{"compound": "reaction Ru(PhEt)(chd)* → Ru(cyclo[CH2CHCHCHCHCH])(PhEt)* + H* on Ru(0001) precovered with 5.0 H per nm²", "system": "1.59 nm² cell, PhEt: ethylbenzene, chd: 1,3-cyclohexadiene", "method": "RPBE//rev-vdW-DF2", "remark": "the search may have missed a lower arrangement of the layer", "ΔETS relative to the clean surface (gas-phase reference for both) [eV]": 0.36}